Computed values

According to r2SCAN+U, Cu3Fe4CmO12 (Im-3) has a mean electron effective mass of 16.00 m_e. According to r2SCAN+U, F6MnPa (R-3) has a mean electron effective mass of 8.70 m_e.